Calculated properties

DFT-LDA run on PbGe2F6 in C2/m, neutral V_F center (site 1 of 2), vs. pure elements, 36 atoms/cell (remark: doubtful: it includes the strain energy of another functional's geometry) finished: formation energy E_f = 5.01 eV
rVV10 run on MgBi2Te4 in R-3m, neutral Te_Bi center, vs. pure elements, 28 atoms/cell finished: formation energy E_f = 1.30 eV
DFT (r2SCAN) run on CaYCu2Ga4 in Amm2, (110) surface, 3.6 Å film finished: density of states within about 0.2 eV of the Fermi energy = 0.507 states/eV per atom
DFT (PBEsol) run on KAuH3 in I4/mmm, Zn substituting for Au (4-fold site), 1 in 8 (remark: doubtful: a label or description may not fit the structure that was computed) finished: average of the 4 shortest interatomic distances from the doping site = 1.881 Å
DFT (r2SCAN) run on KV2Br3Cl3 in Cm finished: cell volume per atom = 28.7 Å3/atom
r2SCAN+SOC run on TaPd in P4/nmm finished: calculated band gap = 0.00 eV
DFT-LDA run on CaAlSi (100) surface in I41md, d_slab = 6.3 Å finished: density of states within about 0.2 eV of the Fermi energy = 0.711 states/eV per atom
optB86b-vdW run on ZrSnSe4 in P21/m, atomically thin sheet, 1L nanosheet finished: electron affinity χ = 5.33 eV
hybrid DFT (HSE06) run on indium phosphide, (110) slab, thickness ≈ 10 Å, Sb substituted for the outermost P finished: calculated band gap = 0.83 eV
PET-OMAD-S (machine-learned potential) run on Nb12Ta3Mo in Amm2 finished: cell volume per atom = 17.4 Å3/atom
DFT (r2SCAN) run on Mg2CrCo3S8 in R-3m, neutral V_Mg center, 28 atoms per supercell (remark: not the ground state) finished: net spin magnetisation per cell = 4 Bohr magnetons, highest spin magnetic moment among all atomic sites = 2.811 Bohr magnetons
DFT (r2SCAN) run on Nb3Pd in Cmmm, (010) surface, 4.4 Å film finished: mean nearest-neighbour (NN) spacing = 2.692 Å, z_max − z_min of the slab's atomic positions = 2.301 Å, shortest interatomic distance = 2.651 Å
DFT (PBEsol) run on Y2AuCuSi2 in P-6m2, neutral Cu vacancy, 24-atom cell, from the pure elements finished: formation energy E_f = 1.34 eV
r2SCAN+D3(BJ)+SOC run on Sn2PtS6 in C2/m, atomically thin sheet, layer count 2 finished: directionally averaged hole effective mass (harmonic mean) = 0.517 m₀
PET-MAD-S 1.6 (machine-learned potential) run on ZrTiSi in P31m, neutral V_Si center (next to 6 Ti and 3 Zr), vs. pure elements, 27 atoms/cell finished: formation energy E_f = 3.54 eV
hybrid DFT (HSE06) run on ordered Sr2.5Ca0.5Zn2 (110) surface in P4/mmm, d_slab = 10.9 Å finished: electron work function = 2.71 eV
PET-OMat-S (machine-learned potential) run on ScSbSe in P4/nmm finished: enthalpy of formation = -1.08 eV per atom
DFT (r2SCAN) run on ordered Mg0.5Zn0.5La in Fm-3m finished: enthalpy of formation = -0.19 eV per atom
DFT (r2SCAN) run on Cd3HgTe4 in Pmm2, Au substituting for Cd (site 2 of 2), 1 in 12 finished: unit cell dimension a = 4.615 Å, lattice parameter b = 9.242 Å, c lattice constant = 6.545 Å, average of the 4 shortest interatomic distances from the doping site = 2.730 Å, ΔV_atom/V_atom = -1.142 %
DFT-LDA run on BaIrAs2 in Cmcm finished: calculated band gap = 0.00 eV
mBEEF run on Na2CdGeO4 (100) surface in I-4, d_slab = 12.8 Å finished: VBM depth below vacuum = 6.33 eV
PET-OMat-S (machine-learned potential) run on Rh2Cu5 in C2/c finished: K0 = 168 GPa
PET-OMAD-S (machine-learned potential) run on Pd5S2 in C2/c finished: lowest Γ-point phonon frequency excluding acoustic modes (imaginary reported as negative) = 57.61 cm-1
DFT (r2SCAN) run on Ta2NbVN4 in Pmm2, C_N center (next to 1 Nb, 3 Ta and 2 V), sublattice concentration 1/16 finished: energy of substitution = 1.86 eV